With transition-state theory on HSE06-D3(BJ)//r2SCAN+rVV10 (no better than guessing on published processes), we obtain for the initial uptake of tricarbonyl(trimethylenemethane)ruthenium after the inhibitor butylphosphonic acid (100 Pa; a layer with a one-molecule gap in each cell wherever it stays) on (100) face of Cu2O with 5.6 bridging OH groups per square nanometer, as a model of natively oxidized copper, against amorphous SiO2 with 4.1 OH groups per square nanometer (p_precursor = 10 Pa) (remark: r2SCAN+rVV10 missed its lab check on sticking probabilities; first steps on ideal surfaces, not a film's selectivity; one patch of a glass that a learned potential made; the reference surface relaxed to a lower form; the slab has a lower form; this approach missed its lab check on selectivity; uptake on SiO2 may be too high; uptake on oxidised Cu is rough) a log10 of the uptake rate on oxidised Cu over that on SiO2 (150 °C) of -31.0, a log10 of the uptake rate on oxidised Cu over that on SiO2 (250 °C) of -25.0 and a log10 of the uptake rate on oxidised Cu over that on SiO2 (350 °C) of -20.9.